DFT results

## Y$_4$SiSe$_3$ (I4/mmm), neutral selenium vacancy (site 2 of 2), 32-atom supercell, referenced to the pure elements
OFR2 results
remark: doubtful: it includes the strain energy of another functional's geometry
formation energy: 4.52 eV